Calculated properties

We ran DFT-r2SCAN on Y5LuRu4Ni2 [No. 139] and found that its D(E) averaged from about 0.4 eV below to about 0.4 eV above E_F is 0.499 states/eV per atom, its Hill-averaged shear modulus G_H is 50.26 GPa, its VRH-averaged elastic modulus E is 130.8 GPa, its mixing enthalpy with respect to P4/mmm Y3Ru2Ni and P4/mmm Lu3Ru2Ni is 2.374 meV per atom, its polycrystalline Poisson's ratio ν (Hill average) is 0.301 and its v_L (polycrystal) is 4.632 km/s.